## ordered Sb2Se2.5S0.5, ultrathin sheet
PBE results
mixing energy relative to isostructural Sb2Se3 and Sb2S3 sheets: -2.215 meV per atom